1. WMo (space group Cmmm), -0.75% biaxial strain in the (010) plane: PET-OMAD-S (machine-learned potential) lowest optical phonon at the zone centre (negative if imaginary) 158.7 cm⁻¹